Simulation summary

| crystal | system | method | angle between the forming bond and the bond to the leaving group [degrees] |
|---|---|---|---|
| first transition state in the aqueous cleavage of the In-O bond of In(OH)2(H2O)-OGa(OH)2(H2O) (a cluster model of an oxide of In, Ga, Zn or Sn, such as IGZO or ITO) by HCl | 3 further explicit waters, etchant at 1 mol/L, its parts already together, a path on which the metal first binds the new group; at this point: In-Cl forms | B3LYP-D4/C-PCM | 80 |
| the first transition state in the aqueous cleavage of the Y-O bond of YF2(H2O)-OY(OH)2(H2O) (a cluster model of Y2O3) by HF with H3O⁺ | 3 further explicit waters, etchant at 1 mol/L, its parts already together, a path on which the metal first binds the new group; at this point: Y-F forms | B3LYP-D4/C-PCM | 68 |